Simulation summary

When MgScNi4 (F-43m, #216) is calculated with PBEsol+SOC, the DOS within ~0.4 eV of EF is 0.850 states/eV per atom.

We ran DFT (r2SCAN) on Ni4Mg3In5 (P-43m) and found that its DOS within ~0.4 eV of EF is 0.509 states/eV per atom.

When NbSi5C6 (P3m1, #156) is calculated with DFT (r2SCAN), the DOS within ~0.4 eV of EF is 0.213 states/eV per atom.

We ran DFT (r2SCAN) on LuSc3B8 (P6/mmm) and found that its DOS within ~0.4 eV of EF is 0.270 states/eV per atom and its ΔE_mix vs. P6/mmm ScB2 and P6/mmm LuB2 is 6.161 meV atom⁻¹.

We ran DFT (PBEsol) on AuZnAl4 (I4_1/amd, #141) (keeping the NiZnAl4 lattice) and found that its DOS within ~0.4 eV of EF is 0.213 states/eV per atom.

We ran BEEF-vdW on Zr6Ta3IrRh2 (Cmmm, #65) and found that its DOS within ~0.4 eV of EF is 0.929 states/eV per atom and its ΔE_mix vs. P4/mmm Zr2TaRh and P4/mmm Zr2TaIr is -4.083 meV atom⁻¹.

When Sc6Ru2Li3Ag (I4mm, #107) is calculated with DFT (r2SCAN), the DOS within ~0.4 eV of EF is 0.766 states/eV per atom, the highest Gamma-point phonon wavenumber of the calculated cell is 378.7 cm⁻¹ and the ΔE_mix vs. P4/mmm Sc3RuAg2 and P4/mmm Sc3RuLi2 is -15.55 meV atom⁻¹.

When Ta4Se3S5 (Cm) is calculated with vdW-DF2, the DOS within ~0.4 eV of EF is 0.513 states/eV per atom.

When SrCaMnSeO6 (I-4, #82) is calculated with optB88-vdW+U (remark: not the ground state), the DOS within ~0.4 eV of EF is 0.100 states/eV per atom, the near-EF spin polarization is 17.74 % and the max. atomic spin moment ms is 3.236 μB.

When Ta4Nb7Mo (I4/mmm) is calculated with DFT (r2SCAN), the DOS within ~0.4 eV of EF is 1.236 states/eV per atom.

When La6Al3Zn2Cd (Cmmm) is calculated with r2SCAN+D4+SOC, the DOS within ~0.4 eV of EF is 0.742 states/eV per atom and the ΔE_mix vs. P4/mmm La2AlCd and P4/mmm La2AlZn is 6.712 meV atom⁻¹.

When W8NbMo (P-1) is calculated with optB86b-vdW, the DOS within ~0.4 eV of EF is 0.466 states/eV per atom.

We ran TPSS on SrPdSiGe2 (Fmm2) and found that its DOS within ~0.4 eV of EF is 0.342 states/eV per atom.

We ran MS0 on ScHfTi2Sb2 (I4mm, #107) and found that its DOS within ~0.4 eV of EF is 0.767 states/eV per atom.

When Fe3Pt6Mn2Ni (C2/m, #12) is calculated with HISS (remark: not the ground state; doubtful: the cell isn't fully relaxed), the DOS within ~0.4 eV of EF is 0.215 states/eV per atom, the near-EF spin polarization is -12.45 %, the max. atomic spin moment ms is 4.417 μB and the ΔE_mix vs. Cmmm FePt2Ni and Cmmm FePt2Mn is -20.12 meV atom⁻¹.

When Sc5Nb2O12 (C2/m, #12) is calculated with BEEF-vdW, the DOS within ~0.4 eV of EF is 0.070 states/eV per atom.

We ran hybrid DFT (HSE06) on EuPdZnAl2 (Fmm2, #42) and found that its DOS within ~0.4 eV of EF is 0.472 states/eV per atom, its near-EF spin polarization is 2.67 % and its max. atomic spin moment ms is 6.966 μB.

When Cd2SnPbBi4 (I-4) is calculated with DFT (PBEsol), the DOS within ~0.4 eV of EF is 0.231 states/eV per atom, the highest Gamma-point phonon wavenumber of the calculated cell is 144.5 cm⁻¹ and the ΔE_mix vs. I-42d CdSnBi2 and I-42d CdPbBi2 is -0.334 meV atom⁻¹.

We ran AM05 on Ta4Zr (P-1, #2) and found that its DOS within ~0.4 eV of EF is 1.378 states/eV per atom.

When Au3C (R-3m, #166) is calculated with DFT (r2SCAN), the DOS within ~0.4 eV of EF is 0.437 states/eV per atom.

When LaGdCo6B4 (P6/mmm, #191) is calculated with hybrid DFT (HSE06), the DOS within ~0.4 eV of EF is 0.171 states/eV per atom, the near-EF spin polarization is 13.65 % and the max. atomic spin moment ms is 6.977 μB.

We ran DFT (PBEsol) on W3Ta8Mo (Immm, #71) and found that its DOS within ~0.4 eV of EF is 0.941 states/eV per atom.

We ran r2SCAN+D3(BJ)-ATM on ScZn2 (P-62m, #189) and found that its DOS within ~0.4 eV of EF is 0.473 states/eV per atom and its E − E(P6/mmm) is 16.63 meV atom⁻¹.

We ran DFT (LDA) on Si4GeC3 (P-43m, #215) and found that its DOS within ~0.4 eV of EF is 0.180 states/eV per atom and its ΔE_mix vs. F-43m SiC and F-43m SiGe is 399.1 meV atom⁻¹.